Calculated properties

DFT-r2SCAN gives AlAs (space group #216) (under [110] uniaxial tensile stress) a distance between the Al-As neighbours that the load stretches most (at 27.5% tensile strain) of 2.739 Å, a distance between the Al-As neighbours that the load stretches most (at 28.1% tensile strain) of 2.745 Å, a distance between the Al-As neighbours that the load stretches most (at 28.7% tensile strain) of 2.749 Å, a distance between the Al-As neighbours that the load stretches most (at 29.4% tensile strain) of 2.754 Å, a distance between the Al-As neighbours that the load stretches most (at 30% tensile strain) of 2.759 Å and a distance between the Al-As neighbours that the load stretches most (at 31.2% tensile strain) of 2.765 Å.